{"formula": "NaAlF4(001) surface", "sg": "Cmcm", "case": "terminated by half a plane of F, with NaAlF beneath", "xc": "DFT-r2SCAN", "filled surface states above valence top [eV]": 1.01, "empty surface states below conduction bottom [eV]": 0.38, "tensile surface stress averaged over directions [N/m]": 0.3}
{"formula": "baddeleyite-type NbON(100) surface", "sg": "P21/c", "case": "O-terminated, with Nb beneath", "xc": "DFT-r2SCAN", "filled surface states above valence top [eV]": 0.16, "tensile surface stress averaged over directions [N/m]": 0.5}
{"formula": "Cd2Si2AsP3(100) surface", "sg": "C2", "case": "terminated by half a plane of P, with CdSi beneath", "xc": "DFT-r2SCAN", "filled surface states above valence top [eV]": 0.26, "empty surface states below conduction bottom [eV]": 0.37, "tensile surface stress averaged over directions [N/m]": 1.3}
{"formula": "Al2TeO6", "sg": "P42/mnm", "case": "(100) surface, ending in 3 O over Al2Te", "xc": "DFT-r2SCAN", "filled surface states above valence top [eV]": 0.70, "empty surface states below conduction bottom [eV]": 0.48, "tensile surface stress averaged over directions [N/m]": 1.5}
{"formula": "TbFeO3", "sg": "Pnma", "case": "(100) surface, ending in 2 O over Tb", "xc": "r²SCAN+U", "remark": "4f levels left out", "filled surface states above valence top [eV]": 0.24, "tensile surface stress averaged over directions [N/m]": 0.9}
{"formula": "KPrF4", "sg": "Pnma", "case": "(101) surface, ending in F over half a plane of F, K, half a plane of F and Pr", "xc": "DFT-r2SCAN", "remark": "4f levels left out", "filled surface states above valence top [eV]": 0.28, "empty surface states below conduction bottom [eV]": 1.10, "tensile surface stress averaged over directions [N/m]": 0.8}
{"formula": "Bi3SbSe3(001) surface", "sg": "P21/m", "case": "SbSe-terminated, with 2 Bi beneath", "xc": "r²SCAN+rVV10", "filled surface states above valence top [eV]": 0.20, "tensile surface stress averaged over directions [N/m]": 0.1}
{"formula": "K3SmAs2S8(110) surface", "sg": "C2/c", "case": "terminated by half a plane of K, with As beneath", "xc": "r²SCAN+rVV10", "remark": "4f levels left out", "filled surface states above valence top [eV]": 0.53, "tensile surface stress averaged over directions [N/m]": 0.2}
{"formula": "La2FeAlO6(10-11) surface", "sg": "R-3", "case": "O-terminated, with half a plane of Al and LaO beneath", "xc": "r²SCAN+U", "filled surface states above valence top [eV]": 0.41, "tensile surface stress averaged over directions [N/m]": -0.2}
{"formula": "CsDyMo2O8", "sg": "P2/c", "case": "(101) surface, ending in O over O and 2 O", "xc": "DFT-r2SCAN", "remark": "4f levels left out", "filled surface states above valence top [eV]": 0.28, "tensile surface stress averaged over directions [N/m]": 0.4}
{"formula": "MgCdO2", "sg": "R-3m", "case": "(01-12) surface, ending in O over MgCd", "xc": "DFT-r2SCAN", "filled surface states above valence top [eV]": 0.77, "tensile surface stress averaged over directions [N/m]": 0.1}
{"formula": "BaMgNiF6(10-12) surface", "sg": "P-31c", "case": "terminated by 4 F, with MgNi beneath", "xc": "r²SCAN+U", "filled surface states above valence top [eV]": 0.38, "empty surface states below conduction bottom [eV]": 0.53, "tensile surface stress averaged over directions [N/m]": 0.7}